Simulation summary

When V4Au3AgO16 in P-1 is calculated with r2SCAN meta-GGA, the density ρ is 5.21 g/cm³, the decomposition energy ΔEd (compound minus competing phases) is 65 meV/atom and the E_coh is 4.68 eV per atom.

We ran r2SCAN meta-GGA on a (100)-oriented Sn4ZnPt5Pd4Sc5 surface in Imm2 and found that its surface energy is 1.20 J/m2.